zinc-blende GaAs [F-43m], Ga on As's site next to Te on As's site, charge 0, spin 1/2, about Cs symmetry by DD-PBE0 on HSE06 geometries → total spin population on the As atoms 0.37 electrons, total spin population on the Ga atoms 0.59 electrons, total spin population on the Te atoms 0.04 electrons
4H-SiC [P63mc], As on Si's site next to Cl on C's site, 4H polytype, charge +1, spin 1/2, on the hexagonal site of C and the hexagonal site of Si, about Cs symmetry by HSE06 hybrid DFT → total spin population on the As atoms 0.00 electrons, total spin population on the C atoms 0.26 electrons, total spin population on the Cl atoms 0.02 electrons, total spin population on the Si atoms 0.71 electrons
wurtzite GaN [P63mc], As on N's site next to Li on Ga's site, charge -1, spin 1/2, about C3v symmetry by DD-PBE0 on HSE06 geometries → total spin population on the As atoms 0.45 electrons, total spin population on the Ga atoms 0.10 electrons, total spin population on the Li atoms 0.04 electrons, total spin population on the N atoms 0.41 electrons